Computed values

r2SCAN meta-GGA run on Mn2SbTe in P-6m2 finished: average volume per atom = 23 Å^3/atom